{"compound": "alpha-Al₂O₃", "system": "complex formed by a gallium atom occupying an aluminum lattice site and a magnesium atom occupying an aluminum lattice site, charge +2, spin 3/2, about C1 symmetry", "method": "DD-PBE0 on HSE06 geometries", "total net spin on aluminum atoms [electrons]": -0.06, "total net spin on gallium atoms [electrons]": 0.00, "total net spin on magnesium atoms [electrons]": 0.00, "total net spin on oxygen atoms [electrons]": 3.06}
{"compound": "fully NH-covered TiN(111), with NH on the N sites that continue the bulk lattice", "system": "surface N atom (bonded to 3 Ti, and to Si of the adsorbate; 0.1 Å above the adsorbate-free surface's top heavy atom) beside the adsorbed product of the step N-H* + SiH2Cl2 → N-SiH2Cl* + HCl, coverage 1.08 per nm²", "method": "r2SCAN on r2SCAN+rVV10 geometries", "remark": "an idealized termination; the product may have lower forms", "ground-state Bader charge of N [e]": -1.89, "atoms-in-molecules (AIM) charge on N with the core vacancy present and its charge counted [e]": -1.55}
{"compound": "gaseous Ru(PF3)5", "system": "name: pentakis(trifluorophosphine)ruthenium", "method": "r2SCAN-D4//ωB97X-D3(BJ)", "remark": "not checked against measurements", "vertical ionization energy [eV]": 8.86, "adiabatic ionization energy [eV]": 7.65, "adiabatic electron affinity [eV]": 1.46, "first VDE of the corresponding monoanion [eV]": 3.02}
{"compound": "amorphous mixed oxide of indium, gallium and zinc in the atomic proportions 4:2:3", "system": "Zn atom (bonded to 4 O; 3.86 Å from the defect) at interstitial H (charge +1; as a hydroxyl; nearest metals In at 2.6 Å, In at 2.7 Å, In at 2.8 Å, In at 2.9 Å and Ga at 3.1 Å)", "method": "HSE06 on r2SCAN geometries", "remark": "such values missed their lab check; a learned potential made the glass", "⁶⁷Zn quadrupole coupling constant (C_Q) [MHz]": 9.4}
{"compound": "the reaction hfac* + H2O* → Hhfac* + OH* on Ir(100)", "system": "Hhfac: hexafluoroacetylacetone (enol), hfac: hexafluoroacetylacetonate", "method": "harmonic transition-state theory on RPBE//rev-vdW-DF2", "remark": "a lower minimum lies just before the saddle", "lg(k_f/s⁻¹) at 200 °C, site-normalised, unit coverages": 7.6, "lg(k_f/s⁻¹) at 300 °C, site-normalised, unit coverages": 8.1, "lg(k_f/s⁻¹) at 400 °C, site-normalised, unit coverages": 8.5}
{"compound": "ordered GeSe₀.₂₅S₀.₇₅", "space_group": "P1̄", "system": "platinum atom occupying a germanium lattice site, an ordered alloy, on the 2i site with 2 S + 1 Se neighbours at a mean 2.48 Å", "method": "HSE06", "remark": "spin-orbit coupling matters here, and is left out; less sure for a partly filled d or f shell", "(−2/0) CTL above the VBM [eV]": 0.85, "(−2/0) CTL below the CBM [eV]": 0.79}
{"compound": "magnesium oxide (MgO)", "system": "complex formed by a boron atom occupying a magnesium lattice site and a fluorine atom occupying an oxygen lattice site, charge -1, spin 1/2, about Cs symmetry", "method": "HSE06", "total net spin on boron atoms [electrons]": 0.64, "total net spin on fluorine atoms [electrons]": 0.01, "total net spin on magnesium atoms [electrons]": 0.12, "total net spin on oxygen atoms [electrons]": 0.23}
{"compound": "tungsten oxide (WO₃)", "space_group": "P2₁/c", "system": "iridium atom occupying a tungsten lattice site, with the pure elements as reservoirs", "method": "rev-vdW-DF2 with HSE06 band edges", "remark": "not checked against measurements", "formation energy (E_F = E_g/2) [eV]": 7.30, "thermodynamically stable charge state at E_F = E_VBM + E_g/2 [e]": 0.00}
{"compound": "indium phosphide (InP)", "system": "antisite phosphorus on the indium sublattice, charge +1, spin 1/2, about C3v symmetry, nucleus: P with 1 P at 2.28 Å and 3 In at 2.62 to 2.66 Å, 3.98 Å from the atom with the most spin, mean of 3 alike", "method": "DD-PBE0 on HSE06 geometries", "remark": "its structure isn't quite that of the measured centre; the isotropic part lacks core polarization", "isotropic component of the phosphorus-31 hyperfine tensor [MHz]": 95.6, "b(³¹P) (A∥ = a + 2b) [MHz]": 20.3}
{"compound": "wurtzite GaN", "space_group": "P63mc", "system": "As on N's site next to Mn on Ga's site, charge +2, spin 1, about C3v symmetry, nucleus: Mn with 3 N at 1.80 to 1.81 Å and 1 As at 2.23 Å, part of the defect and with the most spin", "method": "PBEsol on HSE06 geometries", "spin-up minus spin-down electron count in the atom's Voronoi cell [electrons]": 1.840}
{"compound": "OH-terminated amorphous SiO₂ (4.1 OH nm⁻²)", "system": "band of the Si-O stretch of OH bonded to Si (mixed with the bend of OH bonded to Si; motion of the slab's own bonds; the higher in wavenumber of 2 such; one mode per cell) at the reacting site before the step O-H* + O-SiCl3* → (O)2SiCl2* + HCl (earlier: SiCl4 binds at O-H and loses Cl as HCl), 1.5 nm² cell", "method": "rev-vdW-DF2", "remark": "one small patch, and a learned potential made the glass", "average interatomic distance in the bonds that stretch [angstrom]": 1.609}
{"compound": "aluminum nitride (AlN)", "system": "complex formed by a boron atom occupying an aluminum lattice site and a vacancy on the aluminum sublattice, charge -1, spin 1, about C1 symmetry, nucleus: N with 3 Al at 1.87 Å, 3.49 Å from the atom with the most spin", "method": "PBEsol on HSE06 geometries", "¹⁴N Fermi contact hyperfine constant [MHz]": 9.54, "¹⁴N dipolar HFCC A_dip (A∥ = A_iso + 2A_dip) [MHz]": 13.2, "C_Q(¹⁴N) [MHz]": 3.60, "spin-up minus spin-down electron count in the atom's Voronoi cell [electrons]": 0.582}
{"compound": "the reaction Ni(CH2CHCH2)(Cp)* → Ni(cyclo[CCHCHCHCH])(CH2CHCH2)* + H* on Ni-terminated δ-Ni2Si(100) (axes b < a < c) precovered with 1.9 CH2CHCH2 per nm²", "system": "1.05 nm² cell", "method": "harmonic transition-state theory on optB88-vdW//rev-vdW-DF2", "remark": "the same calculation in rev-vdW-DF2 missed its lab check on clean surfaces' barriers; the barrier may be too high, as the path starts above the reactants' lowest state; may be too fast, as any rise to the separated fragments isn't counted", "common logarithm of the reaction probability per surface collision from the gas phase at 300 °C, layer blocking not included": 0.0}
{"compound": "In adatom on bare NiAl(110)", "method": "transition-state theory on r2SCAN+rVV10", "remark": "this method missed its lab check on barriers; only a scale, as the barrier is under 3 kT", "single-path hopping rate in the most favorable direction at 25 °C [s⁻¹]": 2.4e+11, "single-path hopping rate in the most favorable direction at 100 °C [s⁻¹]": 3.5e+11, "single-path hopping rate in the most favorable direction at 250 °C [s⁻¹]": 5.3e+11, "single-path hopping rate in the most favorable direction at 400 °C [s⁻¹]": 6.6e+11}
{"compound": "Mo", "space_group": "Im-3m", "system": "randomly placed Rh atoms on Mo sites, 12.0 per 100 lattice sites, atoms at rest, averaged over directions", "method": "PBEsol + Kubo-Greenwood", "residual resistivity ρ_0 [μΩ cm]": 44.9, "residual resistivity per unit defect concentration [μΩ cm per % of sites]": 3.7}
{"compound": "bare Ag(111)", "system": "ordered monolayer of the phosphonic acid C18H39O3P (R-PO(OH)2 → RPO3* + H2, R = octadecyl), 3.97 molecules per nm², 2 per cell", "method": "rev-vdW-DF2", "remark": "this kind of calculation missed its lab check; such changes were mostly too negative", "work function change upon coating [eV]": 0.38}